Task: estimate the r²SCAN+rVV10 result for one Sc atom on free-standing monolayer 1H-WSe2 with two neighbouring Se vacancies in the upper face (where it lands from above).
Answer: QTAIM charge of Sc 1.38 e, Hirshfeld spin moment of Sc 0.33 μ_B, M_tot 1 μ_B, minimum Sc–W separation 2.76 angstrom and minimum Sc–Se separation 2.85 angstrom